- non-crystalline Ga-Zn oxide of metal composition Ga:Zn = 1:2, Zn atom (bonded to 4 O; 3.50 Å from the defect) at interstitial H (charge -1; as H on metal; nearest metals Zn at 1.7 Å, Zn at 1.7 Å, Zn at 2.6 Å, Ga at 2.7 Å and Zn at 2.7 Å): LAK on r2SCAN geometries (remark: such values missed their lab check; a learned potential made the glass; usually not the lowest form at this charge) quadrupole coupling C_Q of ⁶⁷Zn -36.9 MHz